Formula  Space group  Method  Result
Sr<sub>3</sub>Al<sub>2</sub>SnGe  Imm2, no. 44  r2SCAN  lattice parameter a 4.363 Å; b lattice parameter 4.935 Å; c lattice constant 19.60 Å; ρ 4.000 g/cc; mean NN distance 2.942 Å
Ba<sub>7</sub>Sb<sub>3</sub>N<sub>2</sub>  I4/mmm, no. 139  PET-MAD-S 1.6 (machine-learned potential)  atomic volume 35 Å3/atom